r2SCAN+rVV10 with PBEsol's Born charges and ε∞ gives rutile TiO2 with 1 Mg substituting for Ti and 1 Mg interstitial per 8 formula units (energetically most favorable arrangement found, no external stress, P1 space group, axes of the rutile parent cell with a ≤ b, single-domain fixed-cell response at 0 K) (remark: this method missed its lab check; undoped rutile TiO2 comes out much too soft) a lowest principal static permittivity of 13.3, a middle principal static permittivity of 47.4 and a highest principal static permittivity of 61.8.
detailed balance with unit sticking on optB88-vdW//rev-vdW-DF2 predicts that H2 adsorbed on Si-terminated C49-TiSi2(021) (axes a < c < b) (remark: the same calculation in rev-vdW-DF2 missed its lab check on binding energies) has a log10 of the desorption rate constant in s⁻¹ (200 °C) of 11.0, a log10 of the desorption rate constant in s⁻¹ (300 °C) of 10.9 and a log10 of the desorption rate constant in s⁻¹ (400 °C) of 10.9.
DFT (r2SCAN) gives Al at the Σ7 (0001) twist grain boundary in hcp Ru (substituting on the most open Ru site, one solute atom per 1.33 nm²) (remark: this method missed its lab check) a segregation energy from a substitutional site in bulk Ru (negative if bound) of -0.51 eV.
B3LYP-D4/C-PCM with no outer waters predicts that [YF(OH)(H2O)6]+ (solvent: water) (CN 8 dodecahedron, mult. = 1) has a O-H bond length of the most positive H of 0.970 Å, a zero-point energy of 409.8 kJ/mol and a coordination number of Y of 8.
HSE06-D3(BJ)//r2SCAN+rVV10 predicts that the reaction O-H* + Ru(C6H6)(chd) → O-Ru(C6H6)(chd·H)* (Ru(C6H6)(chd) = (benzene)(1,3-cyclohexadiene)ruthenium) on a-Ta2O5 slab with 4.7 surface OH per nm² (A = 1.27 nm² per cell) (remark: not checked against measurements; one patch of a glass that a learned potential made; the path runs on past a lower product; the slab has a lower form) has a reaction energy (from the separated reactants to the adsorbed products) of -0.90 eV.
ωB97X-D3(BJ) gives gaseous IrO2Cl⁻ (doublet, anion of: chlorodioxoiridium) a zero-point energy of 0.177 eV.
ωB97M-V//ωB97X-D3(BJ) predicts that gaseous RhHF5 (remark: a species has a lower, rearranged form) has a ground-state spin multiplicity of 4.
optB88-vdW//rev-vdW-DF2 gives BHCl2 adsorbed on Mo(110) (remark: the same calculation in rev-vdW-DF2 missed its lab check) an adsorption energy (negative if bound) of -2.32 eV and a formation energy (against HCl(g), BH3(g) and H2(g)) of -4.10 eV.
HSE06-D3(BJ)//r2SCAN+rVV10 gives the reaction O-SiHCl2* + H → O-SiHCl* + HCl (ligand's removal by a hydrogen atom; following O-H* + SiHCl3 → O-SiHCl2* + HCl; the grafted Si is bonded to one O of the surface) on α-cristobalite SiO2(101) with 4.9 single silanols per nm² (1.63 nm² cell) a lowest unoccupied level of the slab (after the step, with any gaseous product gone, relative to vacuum) of -3.15 eV.
r2SCAN+rVV10 gives SiPh(OMe)3 adsorbed on 4H-SiC(0001), with one OH on each top Si atom (undissociated, 0.56 molecules/nm²) (remark: an idealized termination) a deformation energy of the surface of 0.14 eV, a deformation energy of the adsorbate of 0.06 eV, an interaction energy of the deformed adsorbate and surface of -1.15 eV and a nonlocal dispersion term of the adsorption energy of -0.62 eV.
LC-ωPBE-D3(BJ)/SMD//B3LYP-D4 gives the Si–Si oxidation reaction between the HO2⁻ anion and the Si(OH)3–SiH3 molecular cluster model of silicon in water (stepwise oxidation, etchant concentration 1 mol/L, no extra explicit H2O) (remark: this method missed its lab check; with so few waters the separated reactants lie too high, so the etchant seems too reactive) a Gibbs energy of the reactant complex relative to the separated reactants (25 °C) of -28.1 kJ/mol, a Gibbs energy of the first transition state relative to the separated reactants (Si-O forms and H transfer, 25 °C) of 7.0 kJ/mol, a Gibbs energy of the intermediate relative to the separated reactants (adduct, 25 °C) of -24.1 kJ/mol, a Gibbs energy of the second transition state relative to the separated reactants (Si-O forms, Si-Si breaks, O-O breaks and H transfer, 25 °C) of 16.2 kJ/mol and a Gibbs energy of the product complex relative to the separated reactants (25 °C) of -561.7 kJ/mol.
PBEsol ΔSCF on r2SCAN+rVV10 geometries predicts that an O atom (bonded to H and C; donating an H bond to N) of intact adsorbed acetic acid on bare GaN(10-10) surface (θ = 1.01 nm⁻²) (remark: its lab check passed, but had no case like this; at best metastable, as a reacted form is lower) has a core-level O 1s binding energy (from the vacuum level of the adsorbate-free surface, calibrated to one measured line) of 536.51 eV.
LAK on r2SCAN geometries predicts that an O atom (bonded to 2 In, 1 Ga and 1 Zn; 3.96 Å from the defect) at interstitial H (charge -1; as H on metal; nearest metals In at 1.7 Å, Ga at 2.5 Å, Ga at 2.6 Å, Zn at 3.2 Å and Ga at 3.3 Å) in amorphous In-Ga-Zn oxide (In:Ga:Zn = 2:2:1) (remark: such values missed their lab check; a learned potential made the glass; usually not the lowest form at this charge; includes a lasting rearrangement of the glass) has a quadrupole coupling C_Q of ¹⁷O of -2.59 MHz.
HSE06-D3//r2SCAN+rVV10 gives Ta(NMe2)5 adsorbed on Si(100)-(2×1), with one OH and one H on each dimer, and every OH on the same side of the row (undissociated, 0.85 molecules/nm²) (remark: not checked against measurements) an adsorption energy (negative if bound) of -0.93 eV.
PBEsol ΔSCF on r2SCAN+rVV10 geometries predicts that a surface Ga atom (bonded to 4 O; 3.4 Å below the surface's top heavy atom; one of 4 alike) of hydroxylated β-Ga2O3(010) surface with 5.8 terminal and 5.8 bridging OH groups per nm² (remark: its lab check passed, but had no case like this; its calibration, in a metal, may not carry over) has a core-level Ga 2p3/2 binding energy (from the vacuum level, calibrated to one measured line) of 1122.46 eV.
ωB97M-V//ωB97X-D3(BJ) gives the gas-phase ion-pair formation e⁻ + Zn(OEt) → Zn⁺ + OEt⁻ + e⁻ (remark: not checked against measurements) a thermochemical threshold energy at 0 K of 8.95 eV.
PBEsol on r2SCAN geometries predicts that Se substituting for Ir at an intrinsic stacking fault (ISF) on (111) in iridium (Ir) in Fm-3m, #225 (remark: not checked against measurements; a lower structure may be missing) has a segregation energy (on the site nearest the fault plane, negative if bound) of -0.358 eV.
HSE06 on r2SCAN+rVV10 geometries predicts that dual cation-doped m-Hf0.5Zr0.5O2 (P21/c) with Gd on 12.5% and Ce on 6.25% of cation sites and charge-compensating vacancies on 3.12% of O sites (stress-free, Hf13Zr13Gd4Ce2O62 SQS supercell, one configuration) (remark: not checked against measurements; the polar phase is strongly distorted; a more distorted form of the stress-free polar phase is lower) has an energy relative to the polar Pca21 phase of -16.1 meV per formula unit.
ωB97M-V//ωB97X-D3(BJ) gives the gas-phase dissociative electron attachment e⁻ + InH(OEt) → In(OEt) + H⁻ (remark: not checked against measurements) a thermochemical threshold energy at 0 K of 0.14 eV.
r2SCAN+rVV10 predicts that charge-compensated Al/Ga co-doped polar orthorhombic Hf0.5Zr0.5O2 (Pca2_1) with Al on 6.25% and Ga on 6.25% of cation sites and vacancies on 3.12% of O sites (stress-free, Hf14Zr14Al2Ga2O62 SQS supercell, one configuration) (remark: the polar phase is strongly distorted) has an effective coordination number of Al of 4.9, a mean bond length of Al of 1.889 Å, an effective coordination number of Hf of 6.3, a mean bond length of Hf of 2.114 Å, an effective coordination number of Zr of 6.4 and a mean bond length of Zr of 2.127 Å.
DFT (r2SCAN) gives an O atom (bonded to 1 In and 2 Ga; 3.21 Å from the defect) at an O vacancy (charge +2; the missing O was bonded to 2 In and 1 Ga; nearest metals In at 2.3 Å, Ga at 2.9 Å, In at 3.0 Å, Ga at 3.7 Å and Ga at 3.8 Å) in InGaZnO4 in the amorphous state (remark: such values missed their lab check; a learned potential made the glass) a quadrupole coupling C_Q of ¹⁷O of 4.84 MHz and a field-gradient asymmetry η of 0.59.
HSE06+D3(BJ)//r2SCAN+rVV10 gives a 6-atom W cluster on the β-Si3N4(10-10) surface with NH2 and NH groups at 4.5 and 4.5 per nm², respectively (lowest-energy structure found, unreacted with the surface) (remark: the same calculation in r2SCAN+rVV10 missed its lab check; rests on an intact structure that is metastable against reacting with the surface) a binding energy per atom against free atoms (positive if bound) of 4.97 eV and an energy to split into adsorbed clusters of 4 and 2 atoms of 6.47 eV.
RPBE on r2SCAN geometries predicts that Ge diffusion via vacancies in tantalum disilicide (TaSi2) in P6222, #180 (on the Si sublattice, in a pair with one Si vacancy) (remark: not checked against measurements; activation energies built on it missed their lab check) has a migration barrier (within the (001) plane) of 0.85 eV, a upper bound on the migration barrier (in all three dimensions) of 0.88 eV and a top of the highest hop in which the guest moves (above the lowest guest-vacancy pair) of 0.47 eV.
CCSD(T)//ωB97X-D3(BJ) predicts that the process e⁻ + SnH(CF3) → SnH + CF3⁻ (dissociative attachment, gas phase) (remark: not checked against measurements) has a thermochemical threshold energy at 0 K of 0.61 eV.
RPBE//r2SCAN+rVV10 gives the reaction ZrCl3* + F* + HCl(g) → ZrCl4* + HF(g) at a top Zr atom (originally bonded to 6 F) on β-ZrF4 (-111) facet (surface area of 1.80 nm² per cell) (remark: not checked against measurements; a state may be metastable) a reaction energy of the ligand's uptake of 1.26 eV.
optB88-vdW//r2SCAN+rVV10 gives the reaction C6H6N* + H* → aniline at a full inhibitor layer of aniline (bound by aniline + OH* → C6H6N* + H2O; 4.2 per nm²) on Cu2O(100) with 5.6 bridging OH per nm² (a model of copper's native oxide) (1.43 nm² cell) (remark: r2SCAN+rVV10 missed its lab check on layers' densities and losses) a reaction energy (to the adsorbed products) of 1.32 eV, a reaction energy (to the separated products) of 3.17 eV and a desorption energy of the gaseous product of 1.85 eV.
DD-RSH-CAM gives Ru replacing Te in α-tellurium dioxide (remark: this charge state isn't settled) a distance from the Ru atom to its nearest neighbour, O (charge -1) of 1.92 Å, a displacement of the Ru atom from the lattice site (charge -1) of 0.49 Å, a distance from the Ru atom to its nearest neighbour, O (charge -3) of 1.96 Å, a displacement of the Ru atom from the lattice site (charge -3) of 0.20 Å, a distance from the Ru atom to its nearest neighbour, O (charge -4) of 2.01 Å and a displacement of the Ru atom from the lattice site (charge -4) of 0.19 Å.
harmonic transition-state theory on rev-vdW-DF2 gives H2* + Cl* → HCl* + H* on the Si-terminated PtSi(011) surface (b < a < c) (remark: this method missed its lab check on barriers) a log10 of the forward rate constant in s⁻¹ (200 °C, per site at unit coverages) of -1.6, a log10 of the forward rate constant in s⁻¹ (300 °C, per site at unit coverages) of 0.4, a log10 of the forward rate constant in s⁻¹ (400 °C, per site at unit coverages) of 1.7 and a log10 of the backward rate constant in s⁻¹ (300 °C, per site at unit coverages) of 8.5.
LAK + defect scattering theory gives Cu on Si's site in NbSi2 in P6222 (remark: not checked against measurements) a residual resistivity in the dilute limit (averaged over directions) of 32.7 μΩ cm per at.%.
r2SCAN+rVV10 gives the reaction RuO4 → RuO3* + O* at a full inhibitor layer of acetylacetone (enol) (bound by Hacac → C5H7O2* + ½ H2; 2.7 per nm²) on clean Cu(111) surface (A = 1.48 nm² per cell) (remark: not checked against measurements; the inhibitors move aside, over an unknown barrier) a transition-state energy (relative to the separated reactants) of -3.45 eV, an activation barrier (from the adsorbed state) of 0.60 eV, a shift of the transition-state energy by the inhibitor (inhibited less uninhibited surface, each at its best site) of -0.64 eV and a reaction energy (from the separated reactants to the adsorbed products) of -3.60 eV.
HSE06 on r2SCAN geometries gives a Ga atom (bonded to 4 O; 3.88 Å from the defect) at interstitial H (charge +1; as a hydroxyl; nearest metals Ga at 2.3 Å, Zn at 2.3 Å, Ga at 2.4 Å, Ga at 2.6 Å and Zn at 2.8 Å) in amorphous GaZnO_x (Ga/Zn = 1/1) (remark: such values missed their lab check; a learned potential made the glass; the sign means little, as η is near 1) a quadrupole coupling C_Q of ⁷¹Ga of 7.9 MHz.
r2SCAN on HSE06 geometries gives Ga replacing In in cubic indium(III) oxide (net charge +1, electron spin 1/2, host In site with 6 bonds to O averaging 2.18 Å, symmetry close to C1) a net spin on all the Ga atoms of -0.01 electrons, a net spin on all the In atoms of -0.03 electrons and a net spin on all the O atoms of 1.03 electrons.